DFT results

## SrCaMg4In2O2 (No. 123), 1 + 1 superlattice
PBEsol results
density of states N(E) averaged over approximately EF ± 0.4 eV: 0.345 states/eV per atom

## Fe3Co (No. 59)
MEAM (force field) results
mean atomic volume: 11.6 Å^3/atom